Calculated properties

With r2SCAN, we obtain for neutral selenium on the tin site in a sheet of Sn2TeSe6 (27 atoms per supercell, pure elements as reference) an E_form of 2.06 eV.

Calculations on the (110) surface of anatase HfO2 [I41/amd] (4.2 Å film) with r2SCAN yield a surface energy of 2.14 J/m2.

With PBEsol, we obtain for ZrAu5Ag2 [I4/mmm] an atomic volume of 17.4 Å³/atom.

Calculations on the neutral gallium vacancy in Ag9Ga2Sn [P4/mmm] (24 atoms per supercell, pure elements as reference) with PET-OMAD-S (machine-learned potential) yield an E_form of 0.95 eV.

With SevenNet-0 (machine-learned potential), we obtain for oxygen at the nitrogen position (site 1 of 6) in YSc3In2N6 [P3m1] (on 1 of 24 sublattice sites) an energy of substitution of -2.40 eV.

With r2SCAN, we obtain for silicon at the carbon position (next to 4 Ta and 2 W) in Ta5WC6 [C2/m] (on 1 of 18 sublattice sites) a density of electronic states g(E) within roughly 0.4 eV on either side of the Fermi level of 0.339 states/eV per atom.

Calculations on a (11-20)-oriented surface of ordered InP0.75As0.25 [R3m] (slab thickness = 10.5 Å) with HSE06 yield a calculated smallest direct gap of 1.650 eV.

With vdW-DF2, we obtain for a (10-10)-oriented surface of Li3LaAs2 [P-3m1] (slab thickness = 7.5 Å) a calculated bandgap energy of 0.46 eV.

Calculations on the neutral cadmium vacancy (site 2 of 4) in ordered CdS0.75Se0.25 [P3m1] (32 atoms per supercell, pure elements as reference) with r2SCAN+D4 (remark: doubtful: it includes the strain energy of another functional's geometry) yield an E_form of 3.97 eV.

With PBEsol, we obtain for the neutral yttrium vacancy (site 1 of 2) in Y3Sc2AlN6 [C2/m] (calculated in a cell of 36 atoms) (remark: doubtful: the moment doesn't fit the electron count, so bands are partly filled on this k-mesh) a net spin magnetization integrated over the cell of 1.258 μ_B and a highest spin moment of any atom of 0.172 μ_B.

Calculations on fluorine at the oxygen position (next to 1 H and 1 P) in ferroelectric RDP (RbH2PO4) (on 1 of 16 sublattice sites) with PBEsol (remark: doubtful) yield a net spin magnetization integrated over the cell of 0.407 μ_B and a highest spin moment of any atom of 0.009 μ_B.

Calculations on Y3IrNi2Al3 [P-62m] with SevenNet-0 (machine-learned potential) yield a G_Hill of 20.75 GPa, a Young's modulus (Voigt–Reuss–Hill average) of 58.01 GPa, a single-crystal elastic constant C11 of 120.4 GPa, a single-crystal elastic constant C12 of 74.47 GPa, a single-crystal elastic constant C13 of 86.13 GPa and a single-crystal elastic constant C33 of 115.1 GPa.